Formula, Functional, Remark, Segregation energy referenced to the solute's lowest-energy site in bulk Al (negative values favor segregation) [eV]
Zr diffusion along the Σ3(111)[11̄0] symmetric tilt GB in fcc Al, GGA-PBEsol, the same calculation in r2SCAN missed its lab check, -0.24